hydroxylated β-Ga2O3(010), with 5.8 terminal OH and 5.8 bridging OH per nm², surface O atom (bonded to H and Ga, and to Ti of the adsorbate; 0.4 Å below the adsorbate-free surface's top heavy atom; one of 2 alike) beside the adsorbed product of the step O-H* + Ti(OiPr)4 → O-Ti(OiPr)3* + iPrOH, coverage 0.73 per nm² by r²SCAN+rVV10 (remark: the product may have lower forms) → bond length d(O-H) 0.96 angstrom, bond length d(O-Ga) 1.92 angstrom, bond length between surface O and adsorbate Ti 2.18 angstrom
on Ir(100), the step SiH$_2$OC(CH$_3$)(CHC(CH$_3$)(O))(a) → acac(a) + SiH$_2$(a), acac: acetylacetonate by harmonic transition-state theory on optB88-vdW//rev-vdW-DF2 (remark: the same calculation in rev-vdW-DF2 missed its lab check on barriers; the saddle is mainly another motion than the bond's breaking; further bonds break past the saddle) → lg(k$_{fwd}$/s⁻¹) at 200 °C 10.5, lg(k$_{fwd}$/s⁻¹) at 300 °C 10.9, lg(k$_{fwd}$/s⁻¹) at 400 °C 11.2, log10 k$_b$ (s⁻¹ per site, unit coverages) at 300 °C 10.3
bare tetragonal SrTiO3(001), SrO-ended, ordered monolayer of the thiol C6H6S (R-SH → RS* + H*, R = phenyl, H* on a surface anion), areal density 2.2 nm⁻², 2-molecule supercell by rev-vdW-DF2 (remark: not checked against measurements) → per-molecule reaction energy ΔE$_r$ (from the uncoated surface and gaseous reactant, ΔE$_r$ < 0 favorable) -2.11 eV, monolayer formation energy per unit area from the uncoated surface and the gas (negative if favourable) -4.6 eV/nm²
a single Co adatom on Cu(111) with Ru in a quarter of its top layer by RPBE (remark: the same calculation in r2SCAN+rVV10 missed its lab check on metal adatoms; the slab's magnetism may be an artefact; the added element's arrangement is assumed) → adatom adsorption energy, E$_{ads}$ = E(slab+atom) − E(slab) − E(atom) -3.049 eV
alpha-quartz SiO2 (P3221), Zr on Si's site next to a vacancy of O, net spin 0 μB at charge +2 and 1 μB at charge +1, in a metastable form at charge +1 by r²SCAN (remark: it has rearranged away from the named sites; one charge is never the lowest (negative U); an unsure charge correction; such energies were too low in their lab check) → vertical transition energy for radiative electron capture, initial charge state +2 1.10 eV, vertical electron photoionization energy of the defect in charge state +1 4.19 eV, vertical optical emission energy, defect to valence band, charge +1 before capture 2.42 eV, vertical optical ionization energy, hole to the valence band, initial charge state +2 5.51 eV
GaP, P on the Ga site (P$_\text{Ga}$), charge -1, spin 1/2, about C3v symmetry, nucleus: Ga with 4 P at 2.35 to 2.37 Å, 3.11 Å from the atom with the most spin, mean of 3 alike by DD-PBE0 on HSE06 geometries → spin density integrated over the atom's Voronoi cell 0.007 electrons
the reaction SiHN(C(CH3)(NCH3))(CH3)* → SiN(C(CH3)(NCH3))(CH3)* + H* on Co/Si-terminated CoSi2(110) by optB88-vdW//rev-vdW-DF2 (remark: the same calculation in rev-vdW-DF2 missed its lab check) → transition-state energy relative to the adsorbed reactant 0.85 eV
Cl migration along the Σ5 (210)[001] symmetric tilt grain boundary in fcc Ag by r²SCAN (remark: this method missed its lab check; may depend on the cell's width) → activation energy in the easiest direction minus the bulk value -0.58 eV, difference between grain-boundary and bulk activation energies plus segregation energy (lowest-barrier direction) -1.22 eV